DFT results

Crystal, Symmetry, Case, Theory, Remark, Result
Sc2TeSe, P4/mmm, -, WC, -, mean density of states in a window of roughly ±0.2 eV centred on E_F 0.729 states/eV per atom; ⟨v_F⟩ 5.330 10⁵ m/s
AgCu7, Fm-3m, -, DFT (LDA), -, mean density of states in a window of roughly ±0.2 eV centred on E_F 0.305 states/eV per atom
SrPd5Ge2, Immm, (001)-plane biaxial strain: +2.4%, DFT (PBEsol), -, mean density of states in a window of roughly ±0.2 eV centred on E_F 0.421 states/eV per atom; E(ε) − E(0) 11.03 meV per atom; mean biaxial stress (tension positive) 4.246 GPa
Sr2MnReO6, Fm-3m, -, r2SCAN-L, doubtful, mean density of states in a window of roughly ±0.2 eV centred on E_F 0.369 states/eV per atom; degree of spin polarisation around E_F -16.10 %; maximum spin magnetic moment on a single atom 2.978 Bohr magnetons
VZnGa, P63/mmc, 3 GPa, hybrid DFT (HSE06), -, mean density of states in a window of roughly ±0.2 eV centred on E_F 0.414 states/eV per atom; degree of spin polarisation around E_F -33.06 %; maximum spin magnetic moment on a single atom 2.258 Bohr magnetons
Ti4InGeN2, P-6m2, -, r2SCAN+rVV10, -, mean density of states in a window of roughly ±0.2 eV centred on E_F 0.528 states/eV per atom
VFe5Cu2, I4/mmm, -, rMS-RPBEl, doubtful, mean density of states in a window of roughly ±0.2 eV centred on E_F 0.699 states/eV per atom; degree of spin polarisation around E_F -35.37 %; maximum spin magnetic moment on a single atom 2.516 Bohr magnetons
NaCl-type thorium monosulphide, -, -, DFT (PBEsol), -, mean density of states in a window of roughly ±0.2 eV centred on E_F 0.650 states/eV per atom; polycrystalline shear modulus in the Voigt-Reuss-Hill approximation 39.58 GPa; polycrystalline Young's modulus (Hill) 107.9 GPa; C11 329.5 GPa; C12 32.50 GPa; C44 8.97 GPa